Computed values

## Hf$_{0.5}$Zr$_{0.5}$O$_2$ (polar orthorhombic, No. 29) doped with Al and Mo on 12.5% and 6.25% of the cation sites respectively, fully relaxed, single Hf$_{13}$Zr$_{13}$Al$_4$Mo$_2$O$_{64}$ SQS
HSE06 on r2SCAN+rVV10 geometries results
remark: not checked against measurements
computed electronic band gap (counting any defect levels): 3.1 eV

## antipolar orthorhombic (Pbca) HfO$_2$ co-doped with 6.25 cat.% Al and 6.25 cat.% P, fully relaxed, single Hf$_{28}$Al$_2$P$_2$O$_{64}$ SQS
HSE06 on r2SCAN+rVV10 geometries results
remark: not checked against measurements
computed electronic band gap (counting any defect levels): 5.5 eV

## h-BN-like ZnO with 25% Ca substitution on the cation sublattice, layers constrained to be planar, in-plane cell vectors of the wurtzite phase's (0001) plane scaled by -3% biaxial strain, one special quasi-random Zn$_{36}$Ca$_{12}$O$_{48}$ cell
HSE06 on r2SCAN+rVV10 geometries results
remark: this method missed its lab check
computed electronic band gap (counting any defect levels): 3.0 eV

## perovskite CaTiO3 with 2 Nd for Ca and 1 Ca vacancy in 8 formula units, lowest arrangement found, stress-free, space group Pmm2
HSE06 on r2SCAN+rVV10 geometries results
remark: not checked against measurements; 4f levels left out
computed electronic band gap: 4.0 eV

## wurtzite Al0.67Sc0.33N with P on 4.17% of the anion sites, stress-free, one quasi-random Al32Sc16P2N46 cell
HSE06 on r2SCAN+rVV10 geometries results
remark: this method missed its lab check
computed electronic band gap (counting any defect levels): 3.4 eV

## bilayer of GaSe-type GaInS2 (S-Ga-In-S from the bottom) on SnS2 in AbC BaaB stacking, sites labeled bottom to top, uppercase for anions and lowercase for cations, strained to the same lattice parameter
HSE06 on r2SCAN+rVV10 geometries results
remark: not checked against measurements
computed electronic band gap: 1.7 eV

## wz-GaN alloyed with P at an anion fraction of 2.08%, no external stress, supercell composition Ga$_{48}$PN$_{47}$
HSE06 on r2SCAN+rVV10 geometries results
remark: this method missed its lab check
computed electronic band gap (counting any defect levels): 2.9 eV

## Ruddlesden-Popper Ba4Zr3O10, (001) film at 0% biaxial strain, space group I4/mmm
DD-PBE0 on r2SCAN+rVV10 geometries results
remark: not checked against measurements
computed electronic band gap: 5.1 eV

## AlN, layered hexagonal, buckling suppressed by constraint, cation-site dopants Mg (16.7%) and Si (16.7%), in-plane cell vectors of the wurtzite phase's (0001) plane scaled by +1% biaxial strain, one special quasi-random Al$_{32}$Mg$_8$Si$_8$N$_{48}$ cell
HSE06 on r2SCAN+rVV10 geometries results
remark: this method missed its lab check
computed electronic band gap (counting any defect levels): 4.3 eV

## an SnS-type monolayer of PbGeTe2 (Ge and Te above, Pb and Te below), relaxed from a polar start
HSE06 on r2SCAN+rVV10 geometries results
remark: not checked against measurements; another form is lower than the polar one
computed electronic band gap: 1.4 eV

## Sr/Hf co-doped zinc-blende GaN (12.5% Sr and 12.5% Hf, as fractions of cation sites), fully relaxed, single Ga$_{36}$Sr$_6$Hf$_6$N$_{48}$ SQS
HSE06 on r2SCAN+rVV10 geometries results
remark: this method missed its lab check
computed electronic band gap (counting any defect levels): 2.1 eV

## lanthanum-doped ZrO$_2$ in the polar Pca2_1 phase, La on 6.25% of cation sites with compensating V_O on 1.56% of O sites, biaxially strained (+1%) (001) film, single Zr$_{30}$La$_2$O$_{63}$ SQS, coherent polarization reversal, O-crossing path through Pbcm (cation planes traversed)
HSE06 on r2SCAN+rVV10 geometries results
computed electronic band gap (at the transition state): 4.8 eV